Calculated properties

Q: What does PBEsol give for the neutral F interstitial in CrGaO3 (R32) (40-atom cell)?
A: The net spin magnetic moment per cell is 1.001 Bohr magnetons and the largest atomic spin magnetic moment is 2.654 Bohr magnetons.

Task: estimate the HSE06 result for Cd3HgTe4 (P-43m).
Answer: calculated energy gap 0.98 eV
Experimentally, Cd0.75Hg0.25Te (alloy, F-43m) has an optical gap of 1.15 eV (film, electrodeposited as x = 0.72, annealed at 300 C with Hg loss, optical absorption).

Q: What does r2SCAN give for Sb at the S position (site 6 of 6) in MgS6Se2Zn7 (P3m1) (5.56% Sb) (remark: doubtful: the moment doesn't fit the electron count, so bands are partly filled on this k-mesh)?
A: The net spin magnetic moment per cell is 0.757 Bohr magnetons and the largest atomic spin magnetic moment is 0.191 Bohr magnetons.

Task: estimate the PBEsol result for δ′-NTi2.
Answer: electronic density of states near the Fermi level (within about 0.2 eV) 0.421 states/eV per atom